Simulation summary

O segregated to the coincidence interface between Cu(111) and W(110), solute replacing Cu at its most open site, area per solute 1.11 nm², 10:8 surface unit-cell matching, misorientation 5.3°, W ε = -0.3% / -2.3%
functional: r²SCAN
remark: not checked against measurements; an idealized interface, with no sites tried inside the W; the solute relaxes over 1 Å off that site
solute segregation energy, referenced to an interstitial site in bulk Cu (negative values favour segregation): -1.33 eV

N at the fcc Cu Σ7 (321)[-111] symmetric tilt GB, one impurity atom per 0.96 nm²
functional: PBEsol
remark: the same calculation in r2SCAN missed its lab check
solute binding energy at the most stable site relative to an interstitial site in bulk Cu, negative if bound: -0.54 eV